First-principles data

| Formula | Symmetry | Functional | Remark | Mixing enthalpy (reference states: Al and In, both in space group Fm-3m) [meV atom⁻¹] |
|---|---|---|---|---|
| AlIn | P4/mmm | PET-OMAD-S (machine-learned potential) | doubtful: the cell and its end members may not have kept one structure | 162.3 |